Computed values

DFT-r2SCAN run on SmRe2 (space group P63/mmc) finished: interband ε_2 at 3 eV = 19, interband ε_2 at 5 eV = 11
r2SCAN + SOC run on K₄OBrCl (space group Cmcm) finished: valence-band spin-splitting energy = 0.00 meV, spin-splitting coefficient α_VB = 0.00 eV Å, conduction-band spin splitting = 0.00 meV, spin-splitting parameter α of the conduction band = 0.00 eV Å